When the boron interstitial in diamond-cubic Ge (Fd-3m) is calculated with G0W0 from r2SCAN + r2SCAN relaxation energies (remark: an unsure finite-size correction; a lower state may be missing; spin-orbit coupling matters here, and is left out; a charge may not be stable; not converged with the cell's size; not checked against measurements), the transition level above valence band (0/-1) is 0.55 eV.
We ran r2SCAN+rVV10 on a slab model of the monoclinic HfO2 (-111) surface (P21/c, free-standing, 5 cation layers) (double-sided H2O adsorption, 4 per side per 44 Å² cell) (remark: not checked against measurements; some molecules are loosely bound and turn easily; sensitive to the arrangement of H) and found that its mean cation Bader charge in cation layer 1 (counted from the face with the higher vacuum level) is 2.66 e, its mean cation Bader charge in cation layer 2 (counted from the face with the higher vacuum level) is 2.66 e, its mean cation Bader charge in cation layer 3 (counted from the face with the higher vacuum level) is 2.66 e, its mean cation Bader charge in cation layer 4 (counted from the face with the higher vacuum level) is 2.65 e and its mean cation Bader charge in cation layer 5 (counted from the face with the higher vacuum level) is 2.66 e.